1. HfO2 (Pca21), interstitial Ru, in the lowest form on its migration path: GGA-PBEsol (remark: a rival form or path lies close; not checked against measurements) charge-state +2 relaxation volume, Fermi level pinned to the valence band edge 18.7 Å³, relaxation volume at charge +2, Fermi level at the bottom of the conduction band 22.4 Å³
2. 4H-SiC, substitutional Cd on the Si site (CdSi), lowest-energy structure taken separately for each charge: r²SCAN (remark: not checked against measurements) charge-state -1 relaxation volume, Fermi level pinned to the valence band edge 10.8 Å³, relaxation volume at charge -1, Fermi level at the bottom of the conduction band 10.4 Å³, dΔE_f/dε for (001) in-plane biaxial strain (positive in tension), q = -1, ε_F = 0 at the VBM -214 meV/%, lowest slope of formation energy vs. tensile strain among defect orientations, uniaxial stress along [100], charge -1, Fermi level at the valence band maximum -126 meV/%, maximum strain derivative of the defect formation energy over orientations, uniaxial tension along [100], charge state -1, Fermi level at the VBM -66 meV/%
3. Si, In-C pair (In_{Si}–Cᵢ), lowest-energy structure taken separately for each charge: HSE relaxation volume ΔV_rel of the 0 charge state 19.2 Å³, lower bound over defect orientations of the formation energy change per unit tensile biaxial strain in the (001) plane, defect charge 0 -223 meV/%, biaxial strain coefficient of the defect formation energy ((001) plane, tensile positive), highest value over all orientations, charge state 0 2 meV/%, strain derivative of the defect formation energy for uniaxial stress along [110] (tensile strain positive), charge state 0, minimum over defect orientations -144 meV/%, strain derivative of the defect formation energy for uniaxial stress along [110] (tensile strain positive), charge state 0, maximum over defect orientations 64 meV/%